Computed values

Within optB86b-vdW on r2SCAN geometries, Co diffusion via vacancies in Ti<sub>2</sub>AlN [P6<sub>3</sub>/mmc, hexagonal] (on Al's site, paired with a vacancy of Al) is found to have a local magnetic moment on Co in the transition state of 0.55 μB. Within r2SCAN+rVV10, non-polar orthorhombic (Pbcn) HfO2 with Ce on 6.25% of the cation sites (clamped to the polar phase's (111) plane at +1% biaxial strain, in its own lowest orientation, one quasi-random Hf30Ce2O64 cell) (remark: not checked against measurements) is found to have an energy relative to the polar o-phase (Pca2_1) film of 64.3 meV per formula unit. Within transition-state theory on RPBE, a lone Cu adatom on stepped Co(0001) at the B step (triangular microfacet) (remark: the same calculation in r2SCAN+rVV10 missed its lab check on barriers) is found to have a per-path rate constant for hopping along the foot of the step at 25 °C of 2.2e+07 s⁻¹, a per-path rate constant for hopping along the foot of the step at 100 °C of 2.2e+08 s⁻¹, a per-path rate constant for hopping along the foot of the step at 250 °C of 2.9e+09 s⁻¹ and a per-path rate constant for hopping along the foot of the step at 400 °C of 1.2e+10 s⁻¹. Within r2SCAN+rVV10, a metal-ferroelectric-metal stack of (001)-oriented P4mm BaTiO<sub>3</sub> and Cr(001) electrodes at zero bias (17 cation planes thick, ending in BaO, bcc Cr strained to fit the film, abrupt single-domain model, polarity named as it started) (remark: not checked against measurements; the film lost most of its polarization as it relaxed; carriers spilled into the film in r2SCAN+rVV10, so barriers and fields reflect a pinned band edge, not the interface; rough, as the potential in the film isn't linear) is found to have an electric displacement field at the center of the film of 5.7 μC/cm2. Within rev-vdW-DF2, the reaction Ir(acac)3* → Ir(acac)2* + acac* on Ir(111) precovered with 1.2 acac per nm² (1.61 nm² cell, acac: acetylacetonate) (remark: the barrier may be far too high, as the path may not begin at the reactant's lowest pose; DFT didn't follow the whole path) is found to have an iridium-oxygen distance in the activated complex (bond being broken) of 2.56 Å, a magnitude of the imaginary frequency at the transition state in the rigid-slab approximation of 87 1/cm, a net adsorbate charge at the transition state from Bader analysis of -0.41 e and a zero-point energy correction to the forward activation energy of -0.02 eV. Interstitial Na in cubic Y2O3 [Ia-3] (with the pure elements as reservoirs) was studied in r2SCAN with HSE06 band edges (remark: a lower state may be missing; not checked against measurements), where its ΔH<sub>f</sub> (E<sub>F</sub> = E<sub>VBM</sub> + E<sub>g</sub>/2) equals 0.55 eV and its energetically most favorable charge state, Fermi level halfway between VBM and CBM equals 1 e. Within PBE0-D3(BJ)//ωB97X-D3(BJ), the gas-phase fragmentation of GeCl<sub>3</sub>(NSi<sub>2</sub>H<sub>6</sub>) into separated NSi<sub>2</sub>H<sub>6</sub>⁺ (isomerized) and GeCl<sub>3</sub>⁻ ions by inelastic electron scattering (remark: not checked against measurements) is found to have a thermodynamic threshold (T = 0 K) of 5.80 eV. Within a mean-field microkinetic model on optB88-vdW//rev-vdW-DF2 (worse than guessing on published processes), the Ru(tmm)(CO)<sub>3</sub>/purge/CH<sub>3</sub>CH<sub>2</sub>I/purge/H<sub>2</sub>/purge sequence for thermal ALD of Ru on Ru(0001) (doses: 10 Pa for 2 s then 100 Pa for 10 s then 100 Pa for 10 s, with 5 s purges, tmm: trimethylenemethane) (remark: this model missed its lab check; the model has no sink for the precursor's carbon, so any that stays limits growth; self-limited growth, with solid C favoured) is found to have a net per-cycle Ru growth at 100 °C of 0.16 atoms/nm², a net per-cycle Ru growth at 200 °C of 0.42 atoms/nm² and a net per-cycle Ru growth at 300 °C of 3.3 atoms/nm². Within HSE06 hybrid DFT, a defect pair of a N-for-O substitution and a N-for-O substitution (N<sub>O</sub>–N<sub>O</sub>) in InGaZnO<sub>4</sub> [P2/m, monoclinic] (Ga and Zn ordered in rows, charge +3, spin 1/2, on the O site with 2 Ga and 2 Zn at a mean 1.99 Å and the O site with 1 Ga and 3 In at a mean 2.15 Å, about Cs symmetry, nucleus: Ga with 3 O at 1.80 to 1.83 Å and 1 N at 1.98 Å, 2.47 Å from the atom with the most spin) (remark: the isotropic part lacks core polarization) is found to have a ⁶⁹Ga isotropic hyperfine coupling of 296 MHz and a b(⁶⁹Ga) (axial hf term, A∥ = a + 2b) of 26.8 MHz. An O atom (neighbours In at 2.09 Å (which has 6 O), In at 2.15 Å (5 O), In at 2.17 Å (5 O), In at 2.22 Å (6 O)) in a-In<sub>2</sub>O<sub>3</sub> (defect-free, quenched sample 4) was studied in HSE06 ΔSCF on r2SCAN geometries (remark: not checked against measurements; a learned potential made the glass), where its O 1s binding energy relative to the average for oxygen in the defect-free film equals 0.09 eV. A Ga atom (neighbours O at 1.83, 1.84 and 1.91 Å; nearest metal Zn at 3.12 Å; 1.85 Å from the defect) with the most spin in its sphere at an O vacancy (charge +1; the missing O was bonded to 2 Ga and 1 Zn; nearest metals Ga at 1.8 Å, Zn at 2.0 Å, In at 2.5 Å, Ga at 3.0 Å and Zn at 3.2 Å) in amorphous phase of In-Ga-Zn-O with 2:3:1 cation stoichiometry was studied in r2SCAN meta-GGA (remark: not checked against measurements; a learned potential made the glass; it may ionize in a larger cell; this method's Ga and In couplings were 30 to 70% too small in two measured radicals; the isotropic part lacks core polarization; this form is never the stable one in HSE06), where its Ga-69 isotropic HFCC equals 2093 MHz, its principal ⁶⁹Ga hyperfine coupling constant of smallest magnitude equals 2033 MHz, its ⁶⁹Ga hyperfine principal value (intermediate in magnitude) equals 2035 MHz and its largest-magnitude ⁶⁹Ga A-tensor principal component equals 2212 MHz. Within r2SCAN+rVV10, the reaction Ru(EtCp)2 → C14H17Ru* + H* (by C-H scission, on the surface's metal atoms; Ru(EtCp)2 = bis(ethylcyclopentadienyl)ruthenium) at a full inhibitor layer of butylamine (bound by BuNH2 → C4H10N* + ½ H2; 5.6 per nm²) on TiN(100) (clean surface) (1.78 nm² cell) (remark: not checked against measurements; other bonds change too) is found to have an energy of the adsorbed products relative to the separated reactants of 1.89 eV.